| crystal | case | functional | remark | upper-bound log10 k(p→∞) at 200 °C, with k in s⁻¹ | upper-bound log10 k(p→∞) at 300 °C, with k in s⁻¹ | upper-bound log10 k(p→∞) at 400 °C, with k in s⁻¹ |
|---|---|---|---|---|---|---|
| the gas-phase reaction GeMe3Cl → GeMe2Cl + Me | - | a collision-limit estimate on r2SCAN-D4//PBE0-D3(BJ) | not checked against measurements | -15.1 | -9.2 | -5.0 |
| gas-phase reaction AlCl2Br → AlCl2 + Br | - | a collision-limit estimate on CCSD(T)//PBE0-D3(BJ) | not checked against measurements | -29.0 | -21.1 | -15.5 |
| the gas-phase reaction InBr3(SMe2) → InBr3 + Me2S | - | a collision-limit estimate on PBE0-D3(BJ) | not checked against measurements | 6.2 | 8.3 | 9.8 |
| the gas-phase reaction BiH2(NH2) → BiH2 + NH2 | - | a collision-limit estimate on PBE0-D3(BJ) | not checked against measurements | -5.7 | -1.7 | 1.1 |
| gas-phase reaction CrCp(CO)2(NO) → CrCp(CO)(NO) + CO | - | a collision-limit estimate on PBE0-D3(BJ) | not checked against measurements; a ground state's spin is unsure | 2.7 | 5.5 | 7.5 |
| gas-phase reaction InMe3(NMe3) → InMe3 + NMe3 | - | a collision-limit estimate on CCSD(T)//PBE0-D3(BJ) | not checked against measurements | 8.9 | 10.5 | 11.6 |
| the gas-phase reaction ZnMe(CH2SiMe3) → ZnMe + CH2SiMe3 | - | a collision-limit estimate on CCSD(T)//PBE0-D3(BJ) | not checked against measurements | -17.3 | -10.9 | -6.5 |
| gas-phase reaction [Ga(OiPr)]2 → 2 Ga(OiPr) | - | a collision-limit estimate on ωB97M-V//PBE0-D3(BJ) | not checked against measurements | 6.5 | 8.8 | 10.4 |
| the gas-phase reaction Ru(guan)2 → Ru(guan) + guan | guan: N,N'-diisopropyl-2-dimethylamidoguanidinato | a collision-limit estimate on PBE0-D3(BJ) | not checked against measurements; a ground state's spin is unsure | -26.2 | -17.8 | -11.9 |
| gas-phase reaction Ti(NMe2)3(OMe) → Ti(NMe2)3 + OMe | - | a collision-limit estimate on ωB97M-V//PBE0-D3(BJ) | not checked against measurements; unsure, as CCSD(T) disagrees | -28.2 | -20.1 | -14.4 |
| gas-phase reaction SbCl2(NiPr2) → SbCl2 + NiPr2 | - | a collision-limit estimate on PBE0-D3(BJ) | not checked against measurements | -4.5 | -0.2 | 2.8 |
| the gas-phase reaction Mo(CO)5(N2) → Mo(CO)4(N2) + CO | - | a collision-limit estimate on CCSD(T)//PBE0-D3(BJ) | not checked against measurements | 1.5 | 4.5 | 6.6 |
| gas-phase reaction Mo(CO)5(N2) → Mo(CO)5 + N2 | - | a collision-limit estimate on ωB97M(2)//PBE0-D3(BJ) | not checked against measurements | 8.0 | 9.6 | 10.8 |
| gas-phase reaction Nb(CF3)Cl4 → NbCl4 + CF3 | - | a collision-limit estimate on ωB97M(2)//PBE0-D3(BJ) | not checked against measurements | 3.0 | 5.8 | 7.7 |
| the gas-phase reaction ReBr4 → ReBr3 + Br | - | a collision-limit estimate on CCSD(T)//PBE0-D3(BJ) | not checked against measurements; a ground state's spin is unsure | -10.4 | -5.6 | -2.2 |
| gas-phase reaction In(dmp)3 → In(dmp)2 + dmp | dmp: 3-dimethylaminopropyl | a collision-limit estimate on PBE0-D3(BJ) | not checked against measurements | -6.1 | -1.2 | 2.3 |